First-principles data

## β-Si3N4 (P63/m), Er on Si's site, charge -1, no free-carrier scattering, 1e20 defects/cm³, averaged over directions
HSE06 (partly with r2SCAN force constants) + T-matrix and Boltzmann transport results
remark: the same calculation in r2SCAN missed its lab check on dopants that give free carriers; the defect's scattering is probably a little low; this method makes the pure crystal's conductivity far too high
added thermal resistivity at 300 K: 15 m K/kW